Calculated properties

1. Ba3Sb4Se9 (P2_1/c): r²SCAN with spin–orbit coupling valence spin splitting 0.00 meV, valence spin splitting coefficient α 0.00 eV Å, conduction spin splitting 0.00 meV, conduction spin splitting coefficient α 0.00 eV Å